DFT results

Crystal & Space group & Case & Theory & Remark & Surface energy [J/m2] \\
\hline
CaRh2Ge2 & I4/mmm & (100) surface, 6.2 Å film & GGA-PBEsol & - & 1.6 \\
rutile SnO2 & P4_2/mnm, #136 & (101)-oriented surface, d_slab = 10.7 Å & GGA-PBEsol & - & 1.6 \\
Sn2Ga3FeSc3 & P-62m, #189 & (10-10)-oriented surface, d_slab = 6.0 Å & PET-OMat-S (machine-learned potential) & - & 0.8 \\
Ga2Zn2Y & P4/nmm, #129 & (100)-oriented surface, d_slab = 4.1 Å & r2SCAN+SOC & doubtful: it includes the strain energy of another functional's geometry & 1.2 \\
AlLa2Si & P2_1/m, #11 & (100)-oriented surface, d_slab = 11.7 Å & r²SCAN & - & 1.1 \\
Ga2Zn2SrBa2 & R-3m, #166 & (11-20)-oriented surface, d_slab = 9.0 Å & GGA-PBEsol & - & 0.7 \\
KPbF2Br & Cmcm & (100) surface, 8.9 Å film & r²SCAN & - & 0.3 \\
Zn6AgPt5 & Cmmm, #65 & (010)-oriented surface, d_slab = 6.0 Å & r²SCAN & - & 1.6 \\
CuSr2Ge2 & C2/m, #12 & (010)-oriented surface, d_slab = 8.7 Å & r²SCAN & - & 0.9 \\
Sn3Au2 & P6_3/mmc, #194 & (0001)-oriented surface, d_slab = 19.7 Å & SG4 & - & 0.7 \\
Pt3B2 & R-3c, #167 & (10-10)-oriented surface, d_slab = 6.8 Å & r²SCAN & - & 1.8 \\
GaAgPd2 & P4/mmm, #123 & (110)-oriented surface, d_slab = 8.2 Å & DFT-LDA & doubtful: it includes the strain energy of another functional's geometry & 1.6 \\
Ni3PdFe2Mn2 & P4/mmm, #123 & (110)-oriented surface, d_slab = 5.6 Å & GGA-PBEsol & - & 2.2 \\
V2Pd3 & Cmcm & (001) surface, 6.5 Å film & MS-B86bl & doubtful: it includes the strain energy of another functional's geometry & 1.5 \\
CuAgScY & P4mm, #99 & (110)-oriented surface, d_slab = 11.9 Å & HSEsol & doubtful: it includes the strain energy of another functional's geometry & 1.2 \\
Ag3Pd5 & Fmmm, #69 & (110)-oriented surface, d_slab = 11.4 Å & TM & doubtful: it includes the strain energy of another functional's geometry & 1.6 \\